Calculated properties

[PBE+U] orthorhombic Na4SbCoO5 [Cmcm, no. 63]: formation energy = -1.54 eV per atom
[DFT (PBEsol)] tetragonal Ag2SnBr4Cl2 [I4/mmm, no. 139]: formation energy = -0.42 eV per atom
[MACE-MPA-0+D3(BJ) (machine-learned potential)] rhombohedral Bi2Te2S [R-3m, no. 166]: formation energy = -0.35 eV per atom
[DFT (PBE)] B4Ge [R-3m] (remark: doubtful: it includes the strain energy of another functional's geometry): formation energy = 0.32 eV per atom
[PBEsol+D3(BJ)] trigonal InGaAs2 (indium gallium arsenide) [P3m1, no. 156]: formation energy = -0.17 eV per atom
[PET-OMAD-S (machine-learned potential)] monoclinic W2MoGe2Si4 [Cm, no. 8]: formation energy = -0.35 eV per atom
[PET-OMAD-S (machine-learned potential)] monoclinic Pb6Sn2Se7Te [Pm, no. 6]: formation energy = -0.48 eV per atom
[PET-OMat-S (machine-learned potential)] hexagonal InAlTe3 (indium aluminum telluride) [P6_3/mmc, no. 194]: formation energy = -0.20 eV per atom